B2Ta2V (P4/mbm), lattice fixed to that of VMo2B2 / r2SCAN-L / density of electronic states g(E) within roughly 0.2 eV on either side of the Fermi level 0.304 states/eV per atom
CN3TaZr3 (Amm2) / HSE06 (remark: doubtful: it includes the strain energy of another functional's geometry) / enthalpy of formation -1.48 eV per atom
normal spinel Al2MgO4 / PET-MAD-S 1.6+D3(BJ) (machine-learned potential) / lattice thermal conductivity at 300 K, averaged over x, y and z 36.34 W/m·K / average κ_L at 300 K (isotopically pure) 36.91 W/m·K [experiment: thermal conductivity = 15 W/(m K) (ceramic)]
Ag2CrO2 (P-3m1) / HSE06 / theoretical bandgap 0.00 eV
B2Nb4SSn (P-6m2) / SOGGA / cell volume per atom 14.8 Å³ per atom
In2SnPb (I-4m2) / PET-OMAD-S (machine-learned potential) (remark: doubtful: it relaxed to a cell whose proportions differ from the given one's by over 8%) / lowest zone-center optical phonon frequency (negative if imaginary) 47.78 cm⁻¹
GeSi5 (P3m1), under 0.5 GPa pressure / r2SCAN / cell volume per atom 20.4 Å³ per atom
BaNi2O7Sn2 (I4/mmm) / LDA (remark: not the ground state) / density of electronic states g(E) within roughly 0.4 eV on either side of the Fermi level 0.377 states/eV per atom / spin polarization near the Fermi level -5.84 % / highest spin magnetic moment among all atomic sites 1.123 μB
CdMg2Te4Zn (P-4m2) / PBEsol / orientationally averaged refractive index in the long-wavelength limit 2.661
O2TeY2 (I4/mmm), ε_biax = +1.6% in the (110) plane / PET-OMAD-S (machine-learned potential) / energy difference ΔE with respect to the unstrained lattice 4.896 meV atom⁻¹ / mean in-plane stress σ_∥ (positive = tensile) 2.468 GPa
Nb2S3V (R32) / PBEsol / enthalpy of formation -1.05 eV per atom
Cd5SSe2Te2 (I4mm) / LDA+SOC / enthalpy of formation -0.36 eV per atom
SnGe5 (P3m1), at 6 GPa / HSE06 (remark: doubtful) / theoretical bandgap 0.30 eV
wurtzite BP (P63mc), +3% uniaxial strain along [11-20] / r2SCAN / energy difference ΔE with respect to the unstrained lattice 12.81 meV atom⁻¹ / uniaxial stress (tension positive) 11.63 GPa
C2NTaTi2 (P3m1) / r2SCAN / resistivity ρ at 300 K 26.2 μΩ cm
AgH6RhSr (F-43m) / PBEsol+DMFT / maximum long-time d-shell magnetic moment in the paramagnetic phase 0.000 μB / instantaneous d-shell moment (maximum over sites) 1.065 μB